First-principles data

HfTi2SiO8 (Cmm2)
functional: r2SCAN meta-GGA
hole eff. mass (directional harmonic avg.): 2.186 m₀

Cd1 Mg1 Se3 Zn1 (P1, No. 1)
functional: DFT-LDA
hole eff. mass (directional harmonic avg.): 0.257 m₀

ordered CuScS1.5Te0.5 (C2, No. 5)
functional: r2SCAN+SOC
hole eff. mass (directional harmonic avg.): 0.320 m₀

Cd1 Mg1 S1 Se2 Zn1 (Cc, No. 9)
functional: SOGGA11
hole eff. mass (directional harmonic avg.): 0.508 m₀
ω_max(Γ) of the simulation cell: 314.3 cm⁻¹

Li1 Rh1 Sb1 Sc1 (F-43m, No. 216)
functional: MS2
hole eff. mass (directional harmonic avg.): 0.350 m₀

Cu2 F6 Te1 (P-31m, No. 162)
functional: r2SCAN meta-GGA
hole eff. mass (directional harmonic avg.): 2.058 m₀

Ag1 Ba1 Hf1 Na1 Se4 (I-4, No. 82)
functional: r2SCAN+rVV10
hole eff. mass (directional harmonic avg.): 0.683 m₀

Cs5CuAs2 (R-3m)
functional: HSE06 hybrid DFT
hole eff. mass (directional harmonic avg.): 0.865 m₀